Ge2SeS (Pmc21) by r2SCAN and r2SCAN+rVV10 (remark: signs depend on the cell's orientation) -> linear electrooptic coefficient r33 (electronic only) -1.53 pm/V, linear electrooptic coefficient r23 (electronic only) 0.11 pm/V, linear electrooptic coefficient r42 (electronic only) 0.10 pm/V, linear electrooptic coefficient r51 (electronic only) 0.20 pm/V, linear electrooptic coefficient r13 (electronic only) 0.19 pm/V